compound, space group, case, method, mean atomic volume [Å³/atom]
Ru5Co4, I4/mmm, +1% [110] uniaxial strain, PET-MAD-S 1.6 (machine-learned potential), 12.1
VTaGe, I4/mmm, -, HSE06, 16.0
In3AsS3, Cm, (010)-plane biaxial strain: -2.25%, r2SCAN, 27.1
Ga2SiSe, Cm, -, PBEsol, 23.4